DFT results

According to r2SCAN+rVV10, HfI4 adsorbed on a full inhibitor layer of ethanol (bound by EtOH → C2H5O* + ½ H2; 5.7 per nm²) on clean Ru(0001) (simulation cell cross-section 1.57 nm²) (remark: it binds more strongly between the inhibitors) has a minimum interatomic distance between I of the adsorbed molecule and H of the inhibitor layer of 3.17 Å, a vertical position of the precursor's Hf atom relative to the topmost non-hydrogen atom of the unperturbed layer, positive above of 3.0 Å and an adsorbate net charge from Bader analysis of -0.02 e.